Simulation summary

Within hybrid DFT (HSE06), Mn on Ga's site next to interstitial Be in wurtzite GaN (P63mc) (charge +1, spin 5/2, about Cs symmetry, nucleus: Mn with 4 N at 1.97 to 2.18 Å and 1 Be at 2.28 Å, part of the defect and with the most spin) (remark: transition-metal guests' couplings missed their lab check; the orbital term is left out, and may be large) is found to have an isotropic ⁵⁵Mn HFC a_iso of -56.8 MHz and a ⁵⁵Mn anisotropic hyperfine coupling b (A∥ = a + 2b) of -2.19 MHz.